First-principles data

We ran PBEsol + non-self-consistent spin-orbit coupling on rescaled r2SCAN geometries on a freestanding 1.32-nm-thick (111)-oriented thin film of cubic Rh in Fm-3m (conduction along [1-21] at 300 K, 6 atomic planes thick) (remark: not checked against measurements; functionals differ widely on its moments) and found that its ballistic-limit G/W (chemical potential shift Δμ = -0.2 eV) is 33.4 G₀/nm, its ballistic-limit G/W (chemical potential shift Δμ = -0.1 eV) is 33.0 G₀/nm, its ballistic-limit G/W (chemical potential shift Δμ = +0.1 eV) is 29.7 G₀/nm and its ballistic-limit G/W (chemical potential shift Δμ = +0.2 eV) is 29.0 G₀/nm.